{"formula": "interstitial O near the a-Al2O3/a-In3GaZn2O8 interface", "case": "2.7 Å into the amorphous In3GaZn2O8 from interface 1, bonded to 1 In + 1 O + 1 Zn at charge +1, bonded to 2 Ga + 1 In at charge -2", "xc": "HISS", "remark": "one site in one model; the defect moves or rebonds away from this site; not converged with the cell's size; its depth differs with its charge; the same calculation in HSE06 missed its lab check", "transition level above valence band of amorphous In3GaZn2O8 (+1/0) [eV]": 1.86}
{"formula": "near-interface N_O in an a-HfO2/a-In3GaZn2O8 stack", "case": "at a depth of 2.6 Å in amorphous In3GaZn2O8 from interface 1", "xc": "HSE", "remark": "one site in one model; the glass itself may hold the carrier; includes a wider rearrangement of the stack; its depth differs with its charge; this method missed its lab check", "transition level above valence band of amorphous In3GaZn2O8 (+5/+4) [eV]": 1.74, "transition level above valence band of amorphous In3GaZn2O8 (+4/-1) [eV]": 1.79}